Zn2SiSe4 (space group I-42m) by evGW0 → calculated bandgap energy 3.72 eV
(SF6)7(AsF6) (space group #229) by rev-vdW-DF2 (remark: the magnetic order is undecided) → largest site-resolved magnetic moment 0.14 Bohr magnetons, μ_0M_s 0.01 T, absolute value of the spin polarization at EF 59 %
Ba3MoO6 (space group P21/c) by r²SCANh → calculated Eg^dir 3.49 eV, density 5.98 g/cm³, energy above the convex hull of competing phases 24 meV atom⁻¹
ordered Mg0.25Zn0.75Se (space group #121) by HSEsol → calculated Eg^dir 2.62 eV, density 4.80 g/cm³, energy above the convex hull of competing phases 17 meV atom⁻¹
Li2BaSnTe4 (space group #121) by r²SCAN+rVV10 → rigidity modulus 14 GPa, E 36 GPa
CsGaH3 (space group #12) by HSE06 → calculated bandgap energy 4.10 eV
Rb2Pb2O3 (space group #199), neutral V_Pb by r2SCAN (remark: unsure) → M_tot(with vacancy) − M_tot(pristine) 0.00 Bohr magnetons
cubic InP (space group #216), Be_In by the study of a defect (r²SCAN+rVV10, against HSE06's band edges) → energy of formation of the defect with the Fermi energy at the gap centre, in the growth limit that favours it 0.58 eV